the reaction Al(N(CH3)2)3* → Al(N(CH3)2)2* + N(CH3)2* on Al-terminated θ-CuAl2(001) precovered with 2.2 Me-amd per nm² (1.83 nm² cell, Me-amd: N,N'-dimethylacetamidinate) was studied in RPBE//rev-vdW-DF2 (remark: the layer has a lower arrangement that the search missed; the layer rearranges into a higher form than its reference, and a lower one may exist), where its energy of the transition state less that on the clean surface, both relative to the gas equals 2.89 eV.